DFT results

volume diffusion of O in fcc Cu by DFT-PBEsol (remark: the same calculation in r2SCAN missed its lab check) → excess energy of O on a substitutional site over the most favorable O configuration there 0.25 eV, energy of the O interstitial relative to the lowest-energy O configuration there 0.00 eV
interfacial diffusion of O along the Ti-terminated Cu(111)–TiN(111) coincidence boundary, 4:3 surface unit cells, twist angle 30°, in-plane strain in TiN of -2.4% and -2.4% by DFT-r2SCAN (remark: this method missed its lab check; an idealized interface) → excess energy of O on a substitutional site over the most favorable O configuration there 0.45 eV, energy of the O interstitial relative to the lowest-energy O configuration there 0.00 eV